Calculated properties

- In3GaTe2Se2 (space group F222): PET-OMat-S (machine-learned potential) formation energy -0.33 eV per atom
- monoclinic Cr3RuAs4 (space group P2/m): PET-OMat-S (machine-learned potential) formation energy -0.14 eV per atom
- monoclinic In2GaAl3Sb6 (space group Cm): DFT-r2SCAN (remark: doubtful: it includes the strain energy of another functional's geometry) formation energy -0.22 eV per atom
- orthorhombic nickel germanide: RPBE formation energy -0.28 eV per atom